Relaxed structures from a DFT study of these cases:
- a 2-atom Sb cluster on TiN(111), with a full layer of F in the places of the next N
- a single Sb adatom on TiN(111), with a full layer of F in the places of the next N
- a 3-atom Sb cluster on TiN(111), with a full layer of F in the places of the next N
- a 4-atom Sb cluster on TiN(111), with a full layer of F in the places of the next N
- a 5-atom Sb cluster on TiN(111), with a full layer of F in the places of the next N
- a 6-atom Sb cluster on TiN(111), with a full layer of F in the places of the next N

They can include metastable forms and reference structures, such as a clean host or a free molecule. Learned potentials proposed many of the starting structures, and made any amorphous part.

A slab (F12N36O12SbTi48, net moment 3 μB), relaxed in PBEsol with the first 48 atoms held:
109
Lattice="10.3475 0 0 -5.1737 8.9612 0 0 0 27.9" pbc="T T F"
O 1.725 0 2
O 6.898 0 2
O -0.862 1.494 2
O 4.311 1.494 2
O 1.725 2.987 2
O 6.898 2.987 2
O -0.862 4.481 2
O 4.311 4.481 2
O -3.449 5.974 2
O 1.725 5.974 2
O -0.862 7.468 2
O 4.311 7.468 2
Ti 3.449 0 2.95
Ti 8.623 0 2.95
Ti 0.862 1.494 2.95
Ti 6.036 1.494 2.95
Ti -1.725 2.987 2.95
Ti 3.449 2.987 2.95
Ti 0.862 4.481 2.95
Ti 6.036 4.481 2.95
Ti -1.725 5.974 2.95
Ti 3.449 5.974 2.95
Ti -4.312 7.468 2.95
Ti 0.862 7.468 2.95
N 0 0 4.17
N 5.174 0 4.17
N 2.587 1.494 4.17
N 7.761 1.494 4.17
N 0 2.987 4.17
N 5.174 2.987 4.17
N -2.587 4.481 4.17
N 2.587 4.481 4.17
N 0 5.974 4.17
N 5.174 5.974 4.17
N -2.587 7.468 4.17
N 2.587 7.468 4.17
Ti 1.725 0 5.389
Ti 6.898 0 5.389
Ti -0.862 1.494 5.389
Ti 4.311 1.494 5.389
Ti 1.725 2.987 5.389
Ti 6.898 2.987 5.389
Ti -0.862 4.481 5.389
Ti 4.311 4.481 5.389
Ti -3.449 5.974 5.389
Ti 1.725 5.974 5.389
Ti -0.862 7.468 5.389
Ti 4.311 7.468 5.389
N 3.449 0.001 6.614
N 8.624 -0.001 6.612
N 0.862 1.493 6.611
N 6.035 1.494 6.613
N -1.724 2.988 6.614
N 3.45 2.987 6.612
N 0.862 4.481 6.613
N 6.036 4.48 6.611
N -1.724 5.974 6.612
N 3.449 5.975 6.614
N -4.312 7.468 6.613
N 0.862 7.467 6.611
Ti 0.001 0.003 7.849
Ti 2.584 1.496 7.85
Ti 7.76 1.492 7.849
Ti 0.003 2.985 7.849
Ti 5.174 2.99 7.849
Ti 2.586 4.479 7.85
Ti 7.757 4.483 7.849
Ti 0.001 5.977 7.849
Ti 5.177 5.972 7.849
Ti -2.587 7.466 7.85
Ti 2.584 7.47 7.849
Ti 0.003 8.959 7.849
N -0.86 1.492 9.048
N 1.724 2.985 9.042
N 4.314 4.479 9.049
N -3.449 5.973 9.042
N -0.86 7.466 9.049
N 1.724 8.959 9.042
N 1.722 0.002 9.052
N 4.312 1.495 9.06
N 6.896 2.989 9.052
N -0.862 4.482 9.059
N 1.723 5.976 9.051
N 4.312 7.47 9.059
Ti 8.612 0.009 10.125
Ti 0.862 1.501 10.125
Ti 6.049 1.486 10.125
Ti 3.438 2.997 10.125
Ti 8.62 2.978 10.125
Ti 0.874 4.473 10.125
Ti 6.038 4.49 10.125
Ti -1.735 5.983 10.125
Ti 3.447 5.965 10.125
Ti -4.3 7.461 10.125
Ti 0.864 7.474 10.125
Ti -1.727 8.952 10.124
F 5.173 -0.001 11.38
F 2.586 1.492 11.376
F 7.761 1.496 11.391
F -0.003 2.989 11.379
F 5.175 2.989 11.367
F -2.584 4.479 11.376
F 2.587 4.483 11.391
F 0 5.973 11.367
F 5.171 5.977 11.38
F -2.586 7.47 11.391
F 2.59 7.466 11.376
F 5.173 8.96 11.367
Sb 4.321 1.539 14.767

A slab (F12N36O12Sb2Ti48), relaxed in r2SCAN+rVV10 with the first 48 atoms held:
110
Lattice="10.3475 0 0 -5.1737 8.9612 0 0 0 27.9" pbc="T T F"
O 1.725 0 2
O 6.898 0 2
O -0.862 1.494 2
O 4.311 1.494 2
O 1.725 2.987 2
O 6.898 2.987 2
O -0.862 4.481 2
O 4.311 4.481 2
O -3.449 5.974 2
O 1.725 5.974 2
O -0.862 7.468 2
O 4.311 7.468 2
Ti 3.449 0 2.95
Ti 8.623 0 2.95
Ti 0.862 1.494 2.95
Ti 6.036 1.494 2.95
Ti -1.725 2.987 2.95
Ti 3.449 2.987 2.95
Ti 0.862 4.481 2.95
Ti 6.036 4.481 2.95
Ti -1.725 5.974 2.95
Ti 3.449 5.974 2.95
Ti -4.312 7.468 2.95
Ti 0.862 7.468 2.95
N 0 0 4.17
N 5.174 0 4.17
N 2.587 1.494 4.17
N 7.761 1.494 4.17
N 0 2.987 4.17
N 5.174 2.987 4.17
N -2.587 4.481 4.17
N 2.587 4.481 4.17
N 0 5.974 4.17
N 5.174 5.974 4.17
N -2.587 7.468 4.17
N 2.587 7.468 4.17
Ti 1.725 0 5.389
Ti 6.898 0 5.389
Ti -0.862 1.494 5.389
Ti 4.311 1.494 5.389
Ti 1.725 2.987 5.389
Ti 6.898 2.987 5.389
Ti -0.862 4.481 5.389
Ti 4.311 4.481 5.389
Ti -3.449 5.974 5.389
Ti 1.725 5.974 5.389
Ti -0.862 7.468 5.389
Ti 4.311 7.468 5.389
N 3.449 0 6.623
N 8.622 0.001 6.624
N 0.863 1.494 6.625
N 6.037 1.494 6.625
N -1.725 2.987 6.624
N 3.449 2.988 6.624
N 0.863 4.481 6.625
N 6.037 4.481 6.625
N -1.725 5.974 6.624
N 3.449 5.974 6.623
N -4.311 7.468 6.625
N 0.863 7.468 6.625
Ti 5.168 0.001 7.872
Ti 10.345 0 7.872
Ti 2.592 1.492 7.873
Ti 7.763 1.496 7.873
Ti -0.005 2.988 7.876
Ti 5.172 2.987 7.875
Ti -2.582 4.479 7.872
Ti 2.589 4.483 7.871
Ti -0.002 5.974 7.873
Ti 5.169 5.975 7.874
Ti -2.584 7.469 7.873
Ti 2.591 7.466 7.874
N 6.901 0.001 9.092
N 4.307 1.494 9.072
N 9.482 1.495 9.077
N 1.727 2.988 9.092
N 6.901 2.987 9.088
N -0.865 4.48 9.073
N 4.308 4.481 9.076
N -3.446 5.974 9.092
N 1.729 5.977 9.086
N -0.865 7.469 9.076
N 4.309 7.466 9.072
N -3.445 8.96 9.087
Ti 3.464 0.003 10.171
Ti 0.851 1.487 10.169
Ti 6.016 1.496 10.168
Ti -1.714 2.992 10.171
Ti 3.465 2.986 10.171
Ti 0.849 4.489 10.168
Ti 6.023 4.478 10.171
Ti -1.706 5.971 10.171
Ti 3.462 5.976 10.171
Ti 0.848 7.465 10.171
Ti 6.019 7.472 10.169
Ti 3.469 8.957 10.168
F 5.18 0 11.432
F 2.584 1.494 11.412
F 7.749 1.485 11.4
F 0.016 2.993 11.416
F 5.178 2.988 11.436
F 2.583 4.481 11.409
F 7.756 4.487 11.415
F 0.004 5.975 11.439
F 5.179 5.975 11.43
F -2.59 7.467 11.406
F 2.584 7.47 11.413
F -5.169 8.96 11.44
Sb 8.795 1.192 14.695
Sb -1.047 3.619 14.688

A slab (F12N36O12Sb2Ti48), relaxed in r2SCAN+rVV10 with the first 48 atoms held:
110
Lattice="10.3475 0 0 -5.1737 8.9612 0 0 0 27.9" pbc="T T F"
O 1.725 0 2
O 6.898 0 2
O -0.862 1.494 2
O 4.311 1.494 2
O 1.725 2.987 2
O 6.898 2.987 2
O -0.862 4.481 2
O 4.311 4.481 2
O -3.449 5.974 2
O 1.725 5.974 2
O -0.862 7.468 2
O 4.311 7.468 2
Ti 3.449 0 2.95
Ti 8.623 0 2.95
Ti 0.862 1.494 2.95
Ti 6.036 1.494 2.95
Ti -1.725 2.987 2.95
Ti 3.449 2.987 2.95
Ti 0.862 4.481 2.95
Ti 6.036 4.481 2.95
Ti -1.725 5.974 2.95
Ti 3.449 5.974 2.95
Ti -4.312 7.468 2.95
Ti 0.862 7.468 2.95
N 0 0 4.17
N 5.174 0 4.17
N 2.587 1.494 4.17
N 7.761 1.494 4.17
N 0 2.987 4.17
N 5.174 2.987 4.17
N -2.587 4.481 4.17
N 2.587 4.481 4.17
N 0 5.974 4.17
N 5.174 5.974 4.17
N -2.587 7.468 4.17
N 2.587 7.468 4.17
Ti 1.725 0 5.389
Ti 6.898 0 5.389
Ti -0.862 1.494 5.389
Ti 4.311 1.494 5.389
Ti 1.725 2.987 5.389
Ti 6.898 2.987 5.389
Ti -0.862 4.481 5.389
Ti 4.311 4.481 5.389
Ti -3.449 5.974 5.389
Ti 1.725 5.974 5.389
Ti -0.862 7.468 5.389
Ti 4.311 7.468 5.389
N 3.448 0.002 6.624
N 0.864 1.494 6.624
N 6.036 1.493 6.628
N -1.726 2.989 6.624
N 3.448 2.986 6.624
N 0.862 4.48 6.627
N 6.038 4.481 6.624
N -1.725 5.973 6.624
N 3.448 5.976 6.624
N -4.312 7.468 6.628
N 0.864 7.468 6.624
N 3.449 8.96 6.624
Ti -0.002 0.006 7.874
Ti 2.587 1.494 7.874
Ti 7.767 1.494 7.874
Ti -0.003 2.982 7.874
Ti 5.17 2.993 7.873
Ti -2.587 4.481 7.874
Ti 2.593 4.481 7.875
Ti -0.002 5.98 7.873
Ti 5.17 5.968 7.874
Ti -2.581 7.468 7.873
Ti 2.587 7.468 7.874
Ti -0.004 8.955 7.874
N 1.728 0.007 9.089
N -0.862 1.493 9.062
N 4.306 1.494 9.089
N 1.728 2.983 9.089
N 6.901 2.992 9.089
N -0.87 4.481 9.088
N 4.311 4.48 9.062
N -3.447 5.97 9.088
N 1.727 5.978 9.089
N -0.862 7.467 9.061
N 4.307 7.469 9.088
N 1.728 8.955 9.088
Ti 8.634 0.02 10.171
Ti 0.837 1.497 10.172
Ti 6.038 1.492 10.166
Ti -1.712 2.967 10.172
Ti 3.462 3.008 10.172
Ti 0.858 4.479 10.167
Ti 6.014 4.481 10.17
Ti -1.714 5.996 10.171
Ti 3.461 5.957 10.169
Ti -4.31 7.468 10.168
Ti 0.84 7.468 10.171
Ti -1.712 8.939 10.171
F 5.178 0.008 11.433
F 2.586 1.491 11.395
F 7.752 1.493 11.43
F 0.003 2.994 11.434
F 5.187 2.975 11.423
F -2.588 4.482 11.393
F 2.57 4.489 11.421
F 0.004 5.968 11.43
F 5.179 5.984 11.432
F -2.596 7.468 11.433
F 2.587 7.467 11.396
F -5.17 8.954 11.43
Sb 3.78 2.419 14.723
Sb 3.766 4.898 14.717

A slab (F12N36O12Sb2Ti48), relaxed in r2SCAN+rVV10 with the first 48 atoms held:
110
Lattice="10.3475 0 0 -5.1737 8.9612 0 0 0 27.9" pbc="T T F"
O 1.725 0 2
O 6.898 0 2
O -0.862 1.494 2
O 4.311 1.494 2
O 1.725 2.987 2
O 6.898 2.987 2
O -0.862 4.481 2
O 4.311 4.481 2
O -3.449 5.974 2
O 1.725 5.974 2
O -0.862 7.468 2
O 4.311 7.468 2
Ti 3.449 0 2.95
Ti 8.623 0 2.95
Ti 0.862 1.494 2.95
Ti 6.036 1.494 2.95
Ti -1.725 2.987 2.95
Ti 3.449 2.987 2.95
Ti 0.862 4.481 2.95
Ti 6.036 4.481 2.95
Ti -1.725 5.974 2.95
Ti 3.449 5.974 2.95
Ti -4.312 7.468 2.95
Ti 0.862 7.468 2.95
N 0 0 4.17
N 5.174 0 4.17
N 2.587 1.494 4.17
N 7.761 1.494 4.17
N 0 2.987 4.17
N 5.174 2.987 4.17
N -2.587 4.481 4.17
N 2.587 4.481 4.17
N 0 5.974 4.17
N 5.174 5.974 4.17
N -2.587 7.468 4.17
N 2.587 7.468 4.17
Ti 1.725 0 5.389
Ti 6.898 0 5.389
Ti -0.862 1.494 5.389
Ti 4.311 1.494 5.389
Ti 1.725 2.987 5.389
Ti 6.898 2.987 5.389
Ti -0.862 4.481 5.389
Ti 4.311 4.481 5.389
Ti -3.449 5.974 5.389
Ti 1.725 5.974 5.389
Ti -0.862 7.468 5.389
Ti 4.311 7.468 5.389
N 3.448 0.001 6.624
N 0.864 1.494 6.624
N 6.036 1.494 6.629
N -1.726 2.989 6.624
N 3.448 2.986 6.624
N 0.862 4.481 6.629
N 6.038 4.481 6.624
N -1.725 5.973 6.624
N 3.449 5.976 6.624
N -4.311 7.468 6.63
N 0.864 7.468 6.624
N 3.448 8.96 6.624
Ti -0.004 0.007 7.874
Ti 2.588 1.495 7.872
Ti 7.769 1.493 7.875
Ti -0.004 2.981 7.876
Ti 5.17 2.993 7.875
Ti -2.586 4.482 7.872
Ti 2.595 4.481 7.874
Ti -0.004 5.981 7.874
Ti 5.17 5.968 7.875
Ti -2.579 7.467 7.876
Ti 2.588 7.469 7.873
Ti -0.004 8.955 7.874
N 1.728 0.005 9.09
N -0.863 1.493 9.059
N 4.304 1.494 9.089
N 1.728 2.982 9.09
N 6.901 2.993 9.091
N -0.869 4.481 9.09
N 4.312 4.48 9.057
N -3.445 5.969 9.091
N 1.729 5.981 9.09
N -0.863 7.467 9.058
N 4.306 7.468 9.09
N 1.728 8.956 9.09
Ti 8.638 0.024 10.172
Ti 0.834 1.493 10.171
Ti 6.033 1.492 10.168
Ti -1.71 2.963 10.172
Ti 3.462 3.013 10.172
Ti 0.863 4.483 10.168
Ti 6.006 4.482 10.172
Ti 3.466 5.949 10.172
Ti -1.709 5.999 10.173
Ti 0.832 7.47 10.172
Ti 6.035 7.466 10.171
Ti -1.708 8.936 10.172
F 5.178 0.008 11.435
F 2.588 1.494 11.386
F 7.747 1.491 11.433
F 0.01 2.998 11.431
F 5.176 2.981 11.432
F -2.588 4.48 11.39
F 2.578 4.482 11.433
F 0.006 5.968 11.433
F 5.179 5.98 11.435
F -2.593 7.467 11.432
F 2.585 7.466 11.386
F -5.169 8.954 11.432
Sb 9.211 1.906 14.6
Sb 10.082 0.056 16

A slab (F12N36O12Sb2Ti48), relaxed in r2SCAN+rVV10 with the first 48 atoms held:
110
Lattice="10.3475 0 0 -5.1737 8.9612 0 0 0 27.9" pbc="T T F"
O 1.725 0 2
O 6.898 0 2
O -0.862 1.494 2
O 4.311 1.494 2
O 1.725 2.987 2
O 6.898 2.987 2
O -0.862 4.481 2
O 4.311 4.481 2
O -3.449 5.974 2
O 1.725 5.974 2
O -0.862 7.468 2
O 4.311 7.468 2
Ti 3.449 0 2.95
Ti 8.623 0 2.95
Ti 0.862 1.494 2.95
Ti 6.036 1.494 2.95
Ti -1.725 2.987 2.95
Ti 3.449 2.987 2.95
Ti 0.862 4.481 2.95
Ti 6.036 4.481 2.95
Ti -1.725 5.974 2.95
Ti 3.449 5.974 2.95
Ti -4.312 7.468 2.95
Ti 0.862 7.468 2.95
N 0 0 4.17
N 5.174 0 4.17
N 2.587 1.494 4.17
N 7.761 1.494 4.17
N 0 2.987 4.17
N 5.174 2.987 4.17
N -2.587 4.481 4.17
N 2.587 4.481 4.17
N 0 5.974 4.17
N 5.174 5.974 4.17
N -2.587 7.468 4.17
N 2.587 7.468 4.17
Ti 1.725 0 5.389
Ti 6.898 0 5.389
Ti -0.862 1.494 5.389
Ti 4.311 1.494 5.389
Ti 1.725 2.987 5.389
Ti 6.898 2.987 5.389
Ti -0.862 4.481 5.389
Ti 4.311 4.481 5.389
Ti -3.449 5.974 5.389
Ti 1.725 5.974 5.389
Ti -0.862 7.468 5.389
Ti 4.311 7.468 5.389
N 3.449 0 6.625
N 8.623 0.001 6.624
N 0.862 1.494 6.625
N 6.036 1.494 6.624
N -1.725 2.987 6.625
N 3.45 2.988 6.624
N 0.863 4.481 6.624
N 6.036 4.481 6.625
N -1.724 5.975 6.624
N 3.449 5.974 6.625
N -4.311 7.468 6.624
N 0.862 7.468 6.625
Ti 5.174 0.002 7.873
Ti 2.588 1.494 7.873
Ti 7.76 1.494 7.873
Ti 0.001 2.989 7.874
Ti 5.174 2.986 7.874
Ti -2.586 4.481 7.874
Ti 2.586 4.48 7.874
Ti 0 5.973 7.873
Ti 5.174 5.976 7.873
Ti -2.588 7.468 7.873
Ti 2.588 7.469 7.874
Ti 5.174 8.959 7.873
N 6.899 0.001 9.08
N -0.863 1.493 9.085
N 4.312 1.495 9.078
N 1.723 2.989 9.079
N 6.898 2.986 9.084
N -0.862 4.481 9.078
N 4.31 4.48 9.085
N -3.449 5.976 9.081
N 1.725 5.973 9.083
N -0.861 7.47 9.083
N 4.313 7.467 9.077
N -3.449 8.96 9.083
Ti 3.451 0.006 10.17
Ti 0.866 1.496 10.17
Ti 6.032 1.49 10.168
Ti -1.722 2.993 10.169
Ti 3.445 2.982 10.168
Ti 0.859 4.479 10.17
Ti 6.038 4.484 10.169
Ti -1.723 5.973 10.166
Ti 3.451 5.98 10.17
Ti 0.866 7.47 10.17
Ti 6.032 7.466 10.17
Ti 3.45 8.954 10.168
F 0.001 0.001 11.419
F 5.174 -0.001 11.424
F 2.586 1.493 11.426
F 7.763 1.486 11.412
F 0 2.987 11.423
F 5.166 2.986 11.414
F -2.581 4.491 11.416
F 2.587 4.481 11.416
F 0 5.976 11.42
F 5.175 5.973 11.424
F -2.585 7.468 11.416
F 2.586 7.468 11.426
Sb 6.412 2.156 14.657
Sb 7.586 4.337 14.795

A slab (F12N36O12Sb2Ti48), relaxed in RPBE with the first 48 atoms held:
110
Lattice="10.3475 0 0 -5.1737 8.9612 0 0 0 27.9" pbc="T T F"
O 1.725 0 2
O 6.898 0 2
O -0.862 1.494 2
O 4.311 1.494 2
O 1.725 2.987 2
O 6.898 2.987 2
O -0.862 4.481 2
O 4.311 4.481 2
O -3.449 5.974 2
O 1.725 5.974 2
O -0.862 7.468 2
O 4.311 7.468 2
Ti 3.449 0 2.95
Ti 8.623 0 2.95
Ti 0.862 1.494 2.95
Ti 6.036 1.494 2.95
Ti -1.725 2.987 2.95
Ti 3.449 2.987 2.95
Ti 0.862 4.481 2.95
Ti 6.036 4.481 2.95
Ti -1.725 5.974 2.95
Ti 3.449 5.974 2.95
Ti -4.312 7.468 2.95
Ti 0.862 7.468 2.95
N 0 0 4.17
N 5.174 0 4.17
N 2.587 1.494 4.17
N 7.761 1.494 4.17
N 0 2.987 4.17
N 5.174 2.987 4.17
N -2.587 4.481 4.17
N 2.587 4.481 4.17
N 0 5.974 4.17
N 5.174 5.974 4.17
N -2.587 7.468 4.17
N 2.587 7.468 4.17
Ti 1.725 0 5.389
Ti 6.898 0 5.389
Ti -0.862 1.494 5.389
Ti 4.311 1.494 5.389
Ti 1.725 2.987 5.389
Ti 6.898 2.987 5.389
Ti -0.862 4.481 5.389
Ti 4.311 4.481 5.389
Ti -3.449 5.974 5.389
Ti 1.725 5.974 5.389
Ti -0.862 7.468 5.389
Ti 4.311 7.468 5.389
N 3.449 0 6.658
N 8.622 0 6.658
N 0.864 1.494 6.661
N 6.037 1.493 6.661
N -1.725 2.987 6.657
N 3.449 2.987 6.659
N 0.864 4.48 6.66
N 6.037 4.481 6.661
N -1.725 5.974 6.658
N 3.449 5.974 6.657
N -4.31 7.467 6.66
N 0.863 7.468 6.661
Ti 5.17 0 7.923
Ti 2.592 1.492 7.925
Ti 7.764 1.495 7.925
Ti -0.004 2.987 7.926
Ti 5.171 2.986 7.925
Ti -2.582 4.479 7.923
Ti 2.591 4.482 7.924
Ti -0.003 5.973 7.924
Ti 5.17 5.975 7.925
Ti -2.583 7.469 7.926
Ti 2.591 7.466 7.926
Ti 5.171 8.96 7.922
N 4.31 1.493 9.149
N -0.864 4.479 9.149
N 4.309 7.467 9.149
N 6.901 0 9.17
N 9.483 1.494 9.153
N 1.727 2.987 9.17
N 6.902 2.986 9.165
N 4.309 4.481 9.153
N -3.446 5.974 9.17
N 1.728 5.974 9.165
N -0.865 7.468 9.153
N -3.445 8.96 9.165
Ti 3.464 0.003 10.27
Ti 0.851 1.488 10.269
Ti 6.02 1.496 10.27
Ti -1.713 2.99 10.27
Ti 3.466 2.984 10.27
Ti 0.848 4.485 10.269
Ti 6.025 4.476 10.27
Ti -1.707 5.97 10.269
Ti 3.462 5.976 10.269
Ti 0.849 7.464 10.269
Ti 6.02 7.472 10.269
Ti 3.468 8.958 10.269
F 0.005 -0.001 11.59
F 2.584 1.494 11.566
F 7.76 1.49 11.56
F 0.006 2.986 11.58
F 5.178 2.987 11.589
F 2.586 4.48 11.561
F 7.758 4.482 11.566
F 0.004 5.975 11.59
F 5.179 5.973 11.582
F -2.588 7.467 11.56
F 2.585 7.468 11.565
F 0.005 8.96 11.585
Sb 8.167 1.841 16.188
Sb -1.605 4.287 16.177

A slab (F12N36O12Sb2Ti48), relaxed in PBEsol with the first 48 atoms held:
110
Lattice="10.3475 0 0 -5.1737 8.9612 0 0 0 27.9" pbc="T T F"
O 1.725 0 2
O 6.898 0 2
O -0.862 1.494 2
O 4.311 1.494 2
O 1.725 2.987 2
O 6.898 2.987 2
O -0.862 4.481 2
O 4.311 4.481 2
O -3.449 5.974 2
O 1.725 5.974 2
O -0.862 7.468 2
O 4.311 7.468 2
Ti 3.449 0 2.95
Ti 8.623 0 2.95
Ti 0.862 1.494 2.95
Ti 6.036 1.494 2.95
Ti -1.725 2.987 2.95
Ti 3.449 2.987 2.95
Ti 0.862 4.481 2.95
Ti 6.036 4.481 2.95
Ti -1.725 5.974 2.95
Ti 3.449 5.974 2.95
Ti -4.312 7.468 2.95
Ti 0.862 7.468 2.95
N 0 0 4.17
N 5.174 0 4.17
N 2.587 1.494 4.17
N 7.761 1.494 4.17
N 0 2.987 4.17
N 5.174 2.987 4.17
N -2.587 4.481 4.17
N 2.587 4.481 4.17
N 0 5.974 4.17
N 5.174 5.974 4.17
N -2.587 7.468 4.17
N 2.587 7.468 4.17
Ti 1.725 0 5.389
Ti 6.898 0 5.389
Ti -0.862 1.494 5.389
Ti 4.311 1.494 5.389
Ti 1.725 2.987 5.389
Ti 6.898 2.987 5.389
Ti -0.862 4.481 5.389
Ti 4.311 4.481 5.389
Ti -3.449 5.974 5.389
Ti 1.725 5.974 5.389
Ti -0.862 7.468 5.389
Ti 4.311 7.468 5.389
N 3.448 0 6.611
N 8.622 0.001 6.612
N 0.863 1.494 6.614
N 6.037 1.494 6.613
N -1.725 2.987 6.611
N 3.449 2.987 6.612
N 0.863 4.48 6.613
N 6.037 4.481 6.614
N -1.725 5.974 6.612
N 3.449 5.974 6.611
N -4.311 7.468 6.613
N 0.863 7.468 6.613
Ti 5.169 0.001 7.847
Ti 10.345 0 7.848
Ti 2.592 1.492 7.848
Ti 7.764 1.496 7.849
Ti -2.582 4.479 7.847
Ti 2.59 4.482 7.846
Ti -0.002 5.974 7.849
Ti 5.169 5.975 7.849
Ti -2.584 7.469 7.849
Ti 2.591 7.466 7.849
Ti -0.005 2.988 7.852
Ti 5.172 2.987 7.851
N 4.307 1.494 9.04
N 9.482 1.495 9.046
N -0.865 4.48 9.042
N 4.309 4.481 9.045
N -0.865 7.469 9.044
N 4.309 7.466 9.04
N 6.901 0.001 9.06
N 1.727 2.988 9.06
N 6.901 2.987 9.057
N -3.446 5.974 9.06
N 1.729 5.976 9.055
N -3.445 8.96 9.056
Ti 3.463 0.003 10.126
Ti 0.851 1.487 10.125
Ti 6.017 1.496 10.124
Ti -1.714 2.991 10.127
Ti 3.465 2.986 10.126
Ti 0.85 4.489 10.124
Ti 6.024 4.478 10.126
Ti -1.707 5.971 10.126
Ti 3.462 5.976 10.126
Ti 0.848 7.465 10.126
Ti 6.02 7.472 10.125
Ti 3.468 8.957 10.124
F 5.179 0 11.389
F 2.584 1.494 11.37
F 7.75 1.485 11.36
F 0.016 2.993 11.376
F 5.177 2.988 11.393
F -2.591 4.487 11.373
F 2.584 4.481 11.367
F 0.004 5.975 11.396
F 5.179 5.975 11.387
F -2.59 7.467 11.365
F 2.584 7.47 11.371
F -5.17 8.96 11.397
Sb -1.059 3.623 14.745
Sb 8.781 1.195 14.75

A slab (F12N36O12Sb2Ti48), relaxed in RPBE with the first 48 atoms held:
110
Lattice="10.3475 0 0 -5.1737 8.9612 0 0 0 27.9" pbc="T T F"
O 1.725 0 2
O 6.898 0 2
O -0.862 1.494 2
O 4.311 1.494 2
O 1.725 2.987 2
O 6.898 2.987 2
O -0.862 4.481 2
O 4.311 4.481 2
O -3.449 5.974 2
O 1.725 5.974 2
O -0.862 7.468 2
O 4.311 7.468 2
Ti 3.449 0 2.95
Ti 8.623 0 2.95
Ti 0.862 1.494 2.95
Ti 6.036 1.494 2.95
Ti -1.725 2.987 2.95
Ti 3.449 2.987 2.95
Ti 0.862 4.481 2.95
Ti 6.036 4.481 2.95
Ti -1.725 5.974 2.95
Ti 3.449 5.974 2.95
Ti -4.312 7.468 2.95
Ti 0.862 7.468 2.95
N 0 0 4.17
N 5.174 0 4.17
N 2.587 1.494 4.17
N 7.761 1.494 4.17
N 0 2.987 4.17
N 5.174 2.987 4.17
N -2.587 4.481 4.17
N 2.587 4.481 4.17
N 0 5.974 4.17
N 5.174 5.974 4.17
N -2.587 7.468 4.17
N 2.587 7.468 4.17
Ti 1.725 0 5.389
Ti 6.898 0 5.389
Ti -0.862 1.494 5.389
Ti 4.311 1.494 5.389
Ti 1.725 2.987 5.389
Ti 6.898 2.987 5.389
Ti -0.862 4.481 5.389
Ti 4.311 4.481 5.389
Ti -3.449 5.974 5.389
Ti 1.725 5.974 5.389
Ti -0.862 7.468 5.389
Ti 4.311 7.468 5.389
N 3.448 0.002 6.658
N 0.864 1.494 6.658
N 6.036 1.494 6.664
N -1.726 2.989 6.658
N 3.448 2.986 6.658
N 0.862 4.481 6.664
N 6.038 4.481 6.658
N -1.725 5.973 6.658
N 3.448 5.976 6.658
N -4.311 7.468 6.664
N 0.864 7.468 6.658
N 3.448 8.96 6.658
Ti -0.004 0.008 7.924
Ti 2.587 1.494 7.926
Ti 7.768 1.494 7.924
Ti -0.004 2.98 7.923
Ti 5.17 2.995 7.924
Ti -2.587 4.481 7.926
Ti 2.595 4.481 7.924
Ti -0.003 5.982 7.924
Ti 5.17 5.968 7.923
Ti -2.579 7.468 7.924
Ti 2.587 7.468 7.926
Ti -0.004 8.954 7.924
N -0.862 1.494 9.13
N 4.312 4.482 9.131
N -0.862 7.468 9.132
N 1.727 0.007 9.17
N 4.305 1.494 9.169
N 1.728 2.983 9.169
N 6.902 2.992 9.17
N -0.868 4.481 9.168
N -3.446 5.97 9.169
N 1.728 5.98 9.17
N 4.306 7.469 9.169
N 1.728 8.956 9.169
Ti 8.638 0.028 10.272
Ti 0.83 1.497 10.271
Ti 6.036 1.494 10.269
Ti -1.707 2.96 10.272
Ti 3.466 3.015 10.271
Ti 0.861 4.481 10.269
Ti 6.005 4.481 10.271
Ti 3.466 5.948 10.272
Ti -1.709 6.001 10.273
Ti -4.311 7.468 10.268
Ti 0.831 7.469 10.274
Ti -1.708 8.933 10.272
F 2.587 1.495 11.536
F -2.587 4.481 11.537
F 2.59 7.469 11.543
F 5.178 0.008 11.588
F 7.752 1.496 11.588
F 0.004 2.996 11.59
F 5.179 2.981 11.588
F 2.579 4.481 11.586
F 0.004 5.967 11.588
F 5.179 5.981 11.585
F -2.597 7.469 11.589
F -5.169 8.956 11.581
Sb -0.822 1.495 15.897
Sb 5.238 8.285 16.805
